Calculated properties

At the r²SCAN with semicore states level, a Ga atom (bonded to 4 O at 1.82 to 1.89 Å) (the lower in coupling of 2 such) in amorphous InGaZnO$_{4}$ with a low mass density of 4.75 g cm⁻³ (melt-quench model no. 5, without defects) (remark: such values missed their lab check; a learned potential made the glass) shows a ⁷¹Ga C_Q of 15.8 MHz.